{"compound": "isolated slab with 8 metal-atom layers built from bulk P21/c Hf0.5Zr0.5O2 in the (-101) orientation", "system": "alternating Hf and Zr planes, 1 O per surface per 35 Å² cell replaced by 2 F each", "method": "r2SCAN+rVV10", "remark": "not checked against measurements", "mean effective coordination number CN_eff for cation plane 1 from the top surface and its counterpart from the bottom surface": 5.6, "mean effective coordination number CN_eff for cation plane 2 from the top surface and its counterpart from the bottom surface": 6.7, "mean effective coordination number CN_eff for cation plane 3 from the top surface and its counterpart from the bottom surface": 6.7, "mean effective coordination number CN_eff for cation plane 4 from the top surface and its counterpart from the bottom surface": 6.7}
{"compound": "Pca2_1 HfO2 (010) slab in vacuum (8 cation layers)", "system": "polar direction c, at the film's own equilibrium in-plane lattice, areas of the bulk-truncated cell, no surface passivation", "method": "r2SCAN+rVV10", "remark": "not checked against measurements", "mean effective coordination number CN_eff for cation plane 1 from the top surface and its counterpart from the bottom surface": 5.4, "mean effective coordination number CN_eff for cation plane 2 from the top surface and its counterpart from the bottom surface": 6.8, "mean effective coordination number CN_eff for cation plane 3 from the top surface and its counterpart from the bottom surface": 6.9, "mean effective coordination number CN_eff for cation plane 4 from the top surface and its counterpart from the bottom surface": 6.8}
{"compound": "unsupported (-201) nanosheet of 8 cation layers taken from the θ polymorph of Al2O3 (C2/m)", "system": "hkl relative to a 11.8 Å × 2.9 Å × 5.6 Å cell, unpassivated", "method": "r2SCAN+rVV10", "remark": "not checked against measurements", "mean effective coordination number CN_eff for cation plane 1 from the top surface and its counterpart from the bottom surface": 4.5, "mean effective coordination number CN_eff for cation plane 2 from the top surface and its counterpart from the bottom surface": 4.7, "mean effective coordination number CN_eff for cation plane 3 from the top surface and its counterpart from the bottom surface": 4.9, "mean effective coordination number CN_eff for cation plane 4 from the top surface and its counterpart from the bottom surface": 4.9}
{"compound": "isolated slab with 5 metal-atom layers built from bulk P21/c ZrO2 in the (101) orientation", "system": "clean slab", "method": "r2SCAN+rVV10", "remark": "not checked against measurements", "mean effective coordination number CN_eff for cation plane 1 from the top surface and its counterpart from the bottom surface": 4.8, "mean effective coordination number CN_eff for cation plane 2 from the top surface and its counterpart from the bottom surface": 5.7, "mean effective coordination number CN_eff for cation plane 3 from the top surface and its counterpart from the bottom surface": 6.7}
{"compound": "a free-standing (100) film of 6 cation layers cut from cubic (fluorite, Fm-3m) CeO2", "system": "with 2 H2O taken up on each face per 29 Å² cell", "method": "r2SCAN+rVV10", "remark": "not checked against measurements", "mean effective coordination number CN_eff for cation plane 1 from the top surface and its counterpart from the bottom surface": 7.9, "mean effective coordination number CN_eff for cation plane 2 from the top surface and its counterpart from the bottom surface": 7.9, "mean effective coordination number CN_eff for cation plane 3 from the top surface and its counterpart from the bottom surface": 8.0}